Simulation summary

the MoNb3W4(110) surface [P4mm] (t_film = 6.7 Å) was studied in GGA-PBEsol, where its γ_surf equals 3.16 J/m².